First-principles data

DFT (r2SCAN) predicts that Co4Fe2AlGa in Pmmn, No. 59 (SL with (m, n) = (2, 2)) has a density of states within about 0.4 eV of the Fermi energy of 0.425 states/eV per atom, a spin polarisation in the vicinity of the Fermi level of -11.95 %, a Voigt–Reuss–Hill shear modulus of 113.8 GPa, an E_VRH of 287.0 GPa, a largest local spin magnetic moment μ_spin of 2.961 μB and an orbital magnetic moment of the most magnetic element of 0.038 μB. hybrid DFT (HSE06) gives CsTmO2 in R-3m, No. 166 a density of states within about 0.4 eV of the Fermi energy of 0.591 states/eV per atom, a spin polarisation in the vicinity of the Fermi level of -100 % and a largest local spin magnetic moment μ_spin of 1.943 μB. DFT-PBEsol gives Lu2NbVCo8 in P-4m2 (1 + 1 superlattice) a density of states within about 0.4 eV of the Fermi energy of 1.415 states/eV per atom and a spin polarisation in the vicinity of the Fermi level of -20.55 %. DFT (LDA) gives FeIr4ZnGa2 in P4/mmm, No. 123 a density of states within about 0.4 eV of the Fermi energy of 0.491 states/eV per atom, a spin polarisation in the vicinity of the Fermi level of -26.75 %, a Voigt–Reuss–Hill shear modulus of 103.8 GPa, an E_VRH of 276.0 GPa, an elastic stiffness coefficient c11 of 418.6 GPa and an elastic stiffness coefficient c12 of 169.5 GPa. DFT (r2SCAN) gives BaAg2Ge2 in I4/mmm, No. 139 a density of states within about 0.4 eV of the Fermi energy of 0.353 states/eV per atom. hybrid DFT (HSE06) predicts that Sc4AuAg2Cd in R-3m, No. 166 has a density of states within about 0.4 eV of the Fermi energy of 0.560 states/eV per atom. SCAN+rVV10 gives α-bismuth a density of states within about 0.4 eV of the Fermi energy of 0.189 states/eV per atom. hybrid DFT (HSE06) gives Pd2NiPtSi2 in P21/m (4 + 4 superlattice) (remark: doubtful: the k-mesh, or the interpolation on it, may be too coarse) a density of states within about 0.4 eV of the Fermi energy of 0.154 states/eV per atom.